Calculated properties

When the CpMo(CO)2NO/(CH3)3CNH2 thermal ALD process for Mo on Mo(110) (doses: 10 Pa for 2 s then 100 Pa for 10 s, with 5 s purges) is calculated with a mean-field microkinetic model on optB88-vdW//rev-vdW-DF2 (worse than guessing on published processes) (remark: this model missed its lab check; the model has no sink for the precursor's carbon, so any that stays limits growth; no growth of Mo, with solid C favoured; that may be false, as this functional puts deposition too far uphill), the net Mo growth per cycle at 100 °C is 0.00 atoms/nm², the net Mo growth per cycle at 200 °C is 0.00 atoms/nm², the net Mo growth per cycle at 300 °C is 0.00 atoms/nm² and the net Mo growth per cycle at 400 °C is 0.00 atoms/nm².